Simulation summary

* C dangling bond (backed by three C, a C on a Si site of the top layer) with added S near the interface of SiO2 on the polar faces of 4H-SiC (model 4), distance from interface 1 1.1 Å, within 4H-SiC, (0001) Si-face in contact with SiO2: DFT-r2SCAN (remark: one site in one model; one charge is only metastable; a lower structure may be missing; a nearby site is lower; a lower state of another sort isn't counted; its depth differs with its charge; the same calculation in HSE06 missed its lab check) E(+1/0) − EV in terms of the 4H-SiC valence band edge -0.10 eV